the decomposition of CH₃C(O)CHC(CH₂)O* to CH₃C(O)CHCCH₂* and O* on the Sc/Si-terminated (010) surface of ScSi indexed with c < a < b was studied in RPBE//rev-vdW-DF2 (remark: the program warned about an electronic state), where its activation barrier from the adsorbed reactant equals 1.56 eV.

Tricarbonyl(trimethylenemethane)ruthenium adsorbed on a full inhibitor layer of benzoic acid (bound by PhCOOH + OH* → C7H5O2* + H2O; 0.7 per nm²) on methylated a-SiO₂ (SiOCH model) with 2.8 Si-CH₃ and 1.4 OH per nm² (1.45 nm² surface unit cell) was studied in transition-state theory on rev-vdW-DF2//r2SCAN+rVV10 (remark: not checked against measurements; one patch of a glass that a learned potential made; the slab may have a lower form; with estimated vibrations), where its log10 of the rate constant of molecular desorption in s⁻¹ (150 °C) equals 12.4.

Within PBEsol at r2SCAN's lattice, Be on In's site next to interstitial H in zinc-blende InP [F-43m] (charge 0, C3v symmetry, local vibrational mode: the highest of 7 found about its light atoms, mainly a stretch of P-H) (remark: further local modes may be missing) is found to have a harmonic wavenumber (64-site cell, one k-point) of 2206 cm-1.

a free-standing (001) film of 12 cation layers cut from polar orthorhombic (Pca21) Hf0.5Zr0.5O2 (polar axis c, Hf and Zr in alternate planes, with 2 H2O taken up on each face and 1 × (H⁺ taken off on the positive face and H⁺ added on the negative face) per 26 Å² cell) was studied in r2SCAN+rVV10 (remark: not checked against measurements), where its surface stress along the cell's 5.04 Å edge (positive if tensile) equals 0.45 N/m, its surface stress perpendicular to the cell's 5.04 Å edge (positive if tensile) equals -1.00 N/m and its magnitude of the shear surface stress along the cell's 5.04 Å edge equals 0.99 N/m.